crystal & symmetry & case & measured & method & result \\
\hline
L21 MnCo2Sn & - & - & ordered moment = 3.6 μB (L2_1, for Mn) & DFT-LDA & N(E) within ~0.2 eV of E_F 0.341 states/eV per atom; avg. Fermi velocity v_F 5.057 10⁵ m/s; DOS spin polarization near E_F 69.22 %; largest on-site spin moment 3.015 μ_B \\
Ba2YZrO6 & C2/m & +2.4% biaxial strain in the (001) plane & - & optB86b-vdW & N(E) within ~0.2 eV of E_F 1.012 states/eV per atom \\
disilicon carbide & I-4m2 & - & - & rSCAN & N(E) within ~0.2 eV of E_F 0.112 states/eV per atom \\
AuAlSSe & Pm & on the lattice of InAlSSe & - & HSE06+D3(BJ) & N(E) within ~0.2 eV of E_F 0.310 states/eV per atom \\
Sr3YO & Pm-3m & - & - & HSE06 hybrid DFT & N(E) within ~0.2 eV of E_F 0.784 states/eV per atom; VRH shear modulus G 12.02 GPa; modulus of elasticity (Hill average) 31.82 GPa; C11 32.97 GPa; C12 28.67 GPa; C44 30.52 GPa \\
SrGaN & P4/nmm & -2% uniaxial strain along [100] & - & GGA-PBEsol & N(E) within ~0.2 eV of E_F 0.176 states/eV per atom; total energy per atom referenced to zero strain 2.045 meV per atom; axial stress under uniaxial loading (tensile positive) -1.850 GPa \\
YZrCu2Al2 & P-6m2 & on the lattice of YZrCu2Ga2 & - & r2SCAN meta-GGA & N(E) within ~0.2 eV of E_F 0.825 states/eV per atom \\
CaRhSi & P4/nmm & - & - & GGA-PBEsol & N(E) within ~0.2 eV of E_F 0.481 states/eV per atom; VRH shear modulus G 51.44 GPa; modulus of elasticity (Hill average) 126.4 GPa; C11 179.4 GPa; C12 72.23 GPa; C13 45.88 GPa \\